According to r2SCAN+rVV10, AlGaN2(010) on top of TiN(100) (remark: this method missed its lab check) has an out-of-plane electronic dielectric constant of the film of 4.76.
At the r2SCAN meta-GGA level, Ru3Nb on amorphous ZrO2 (remark: a learned potential made the glass) shows a work function of the separated electrode of 4.239 eV and an unrelaxed work of separation of 2.511 J/m^2.